{"formula": "non-crystalline Ga2O3", "case": "O atom (neighbours Ga at 1.85 Å (which has 4 O), Ga at 1.94 Å (5 O), Ga at 2.05 Å (5 O); 2.5 Å from the defect) at an O vacancy (charge +2; the missing O was bonded to 3 Ga; nearest metals Ga at 2.2 Å, Ga at 2.5 Å, Ga at 2.5 Å, Ga at 3.0 Å and Ga at 3.6 Å)", "xc": "LAK ΔSCF on r²SCAN geometries", "remark": "not checked against measurements; a learned potential made the glass; without the cell's charged background, about 0.2 eV higher per unit of positive charge", "ΔE_B(O 1s) with respect to the pristine-film O average [eV]": -0.62}
{"formula": "monoclinic HfO2", "sg": "P21/c", "case": "W on Hf's site next to interstitial H, net spin 2 μB at charge -1 and 1 μB at charge -2, in a metastable form at charge -2", "xc": "HISS", "remark": "from an extrapolated curve; such barriers missed their lab check, and real ones can be far lower", "Marcus activation energy for electron capture by the defect in charge state -1 [eV]": 0.22}
{"formula": "tantalum segregated at the Ru(0001)∥N-terminated WC-type TaN(0001) coincidence interface", "case": "one solute per 1.01 nm² of interface, lattice-matched at 16:13 surface cells with a 13.9° twist, mismatch strain of 2.2% and 2.2% taken up by TaN", "xc": "DFT (r2SCAN)", "remark": "this method missed its lab check; an idealized interface, with no sites tried inside the TaN; the fracture surfaces are metastable", "Rice-Wang embrittlement energy per solute atom, signed negative for embrittlers and positive for cohesion enhancers, solute ending up on the Ru fracture surface [eV]": 1.29, "change in work of separation per unit area (solute on the Ru fracture surface) [J/m^2]": 0.20}
{"formula": "amorphous SiO2 with a surface OH density of 4.1 nm⁻²", "case": "etch step (*O)SiF3 + SF4(g) → *OSF3 + SiF4(g) (SF4 breaking the last Si-O back bond; once the site has reacted with 2 HF), Si site with initial Si-F bond lengths of 1.56, 1.57 and 1.57 Å and Si-O of 1.60 Å, cleavage of the 1.60 Å bond, 1.45 nm² surface cell", "xc": "HSE06-D3(BJ)//r²SCAN+rVV10 with a ωB97M-V cluster correction", "remark": "r2SCAN+rVV10 missed its lab check on barriers; one patch of a glass that a learned potential made; one site of one small amorphous model; the surface is metastable, as it has a lower form", "backward barrier from the surface-bound products [eV]": 0.20}
{"formula": "one Se atom on free-standing monolayer H-phase MoS2 with a single S → O substitution in the upper S layer", "case": "arriving from the lower side, at its landing site", "xc": "r²SCAN+rVV10", "signed height above the sheet's mid-plane [Å]": -3.73, "Bader net charge Q_Se [e]": -0.02, "local magnetic moment of Se (PAW sphere) [Bohr magnetons]": 0.00, "nearest-neighbour Se(guest)–S(sheet) separation [Å]": 2.07, "displacement of the most displaced sheet atom [Å]": 0.05, "M_tot (spin) [Bohr magnetons]": 0.00}
{"formula": "aluminum antimonide (AlSb)", "sg": "No. 216", "case": "primary knock-on antimony atom, PKA bonded to 4 Al, 144-atom supercell, T = 0 K, recoil about 3° off [111] and 68° from the direction to a bonded neighbor, impact parameter 2.3 Å with the Al atom 4.6 Å ahead, single trajectory at a PKA energy of 13.1 eV", "xc": "r²SCAN molecular dynamics", "ΔE_pot at 863.64 fs (relative to the pristine crystal) [eV]": 9.16}
{"formula": "bond-breaking step that turns adsorbed CH3N into adsorbed CH2N plus hydrogen adatom on Si/Ti-terminated Ti5Si3(0001)", "xc": "rev-vdW-DF2", "remark": "this method missed its lab check; the program warned about an electronic state", "E_TS − E_IS, with the adsorbed reactant as initial state [eV]": 0.80}
{"formula": "bare AlN(10-10) surface", "case": "ordered monolayer of the phosphonic acid C7H9O3P (R-PO(OH)2 → RPO3H* + H*, R = benzyl, H* on a surface anion), surface density 4.32 molecules per nm², 2 in each cell", "xc": "BEEF-vdW on rev-vdW-DF2 geometries", "remark": "this kind of calculation missed its lab check; such changes were mostly too negative; protons moved, so the layer isn't quite the equation's product; the molecules pull a cation off the surface, and may etch it", "Φ_coated − Φ_uncoated (step in E_vac at zero band bending) [eV]": 0.37}
{"formula": "H2O* dissociation to OH* and H* on Ir(211) with 1.6 preadsorbed methylcyclopentadienyl groups per nm²", "case": "A = 1.82 nm²", "xc": "harmonic transition-state theory on r²SCAN+rVV10//rev-vdW-DF2", "remark": "the same calculation in rev-vdW-DF2 missed its lab check on clean surfaces' barriers", "log10 k_fwd (s⁻¹) at 200 °C": 7.9, "log10 k_fwd (s⁻¹) at 300 °C": 8.7, "log10 k_fwd (s⁻¹) at 400 °C": 9.3, "lg(k_rev/s⁻¹) at 300 °C, site-normalised, unit coverages": 0.9}
{"formula": "(100)-oriented Ge slab with a 2×1 reconstruction and every dimer atom singly terminated by H", "case": "recoil ejection of GeH from the surface, same velocity given to every atom of GeH at 25° from the outward normal, random unshadowed azimuth, Ge-Ge bonds to the surface: 3, Ge 1.45 Å beneath the highest atom, 1.28 nm² cell, T = 0 K", "xc": "DFT (r2SCAN)", "remark": "this method missed its lab check on differences between elements' cohesive energies", "unrelaxed removal energy of neutral GeH (all atoms fixed) [eV]": 5.84}
{"formula": "SiHCl2 on Si-terminated Mo3Si(110) with 8.9 preadsorbed Si atoms per nm²", "case": "A = 1.35 nm²", "xc": "rev-vdW-DF2", "remark": "this method missed its lab check on clean surfaces", "formation energy w.r.t. HCl(g) + SiH4(g) + H2(g) [eV]": -2.48, "adsorption energy relative to that on the clean surface (positive = destabilized) [eV]": 0.37}
{"formula": "rutile (titanium dioxide)", "case": "Cu_Ti, spin state with total moment 2 μB for defect charge -1 and 1 μB for defect charge -2", "xc": "DFT (r2SCAN)", "remark": "depends on the cell's size; such values missed their lab check", "free-to-bound emission linewidth at 0 K (electron capture in charge state -1) [eV]": 0.46}
{"formula": "gallium nitride (GaN)", "case": "Vac_N-Zn_Ga complex, spin state with total moment 1 μB for defect charge +1 and 0 μB for defect charge 0", "xc": "HISS", "remark": "one charge is never the lowest (negative U); this method missed its lab check", "ε(0/+) − E_v [eV]": 1.33, "E_c − ε(0/+) [eV]": 2.73}
{"formula": "CH3 on the Ru(10-15) surface at a 2,3-dimethyl-1,3-butadiene precoverage of 1.2 molecules nm⁻²", "case": "1.69 nm² cell, dmbd: 2,3-dimethylbutadiene", "xc": "rev-vdW-DF2", "shortest interfacial C–Ru bond, adsorbate C to surface Ru [Å]": 2.15, "maximum C-H bond length within the adsorbate [Å]": 1.15}
{"formula": "baddeleyite (zirconia)", "case": "N_O-Ca_Zr complex, net charge +1, oxygen site of coordination number 3, defect symmetry C1", "xc": "PBEsol at r²SCAN's lattice", "d(N–O) at the defect [Å]": 1.257}
{"formula": "B-tantalum pentoxide", "case": "As_Ta", "xc": "DFT (r2SCAN)", "remark": "this charge state isn't settled", "nearest-neighbor As-O distance (charge state +2) [Å]": 1.73, "distance of the As atom from the lattice site, charge +2 [Å]": 0.18}